Q: What does PBEsol give for BaMg2Cu2 [I4/mmm]?
A: The bulk resistivity at room temperature is 16.2 micro-ohm cm.